Calculated properties

| Compound | Case | Method | Remark | Solution energy relative to rock-salt SrO and monoclinic ZrO2 [eV per Sr] |
|---|---|---|---|---|
| a free-standing (101) film of 6 cation layers cut from tetragonal (P42/nmc) ZrO2 | indexed on a 3.6 × 3.6 × 5.2 Å cell, with 2 H2O taken up on each face, doped with 1 Sr for Zr and 1 O vacancy per 45 Å² cell, dopants in the second cation layer | LDA on r2SCAN+rVV10 geometries | not checked against measurements; includes a lasting rearrangement of the host | -0.560 |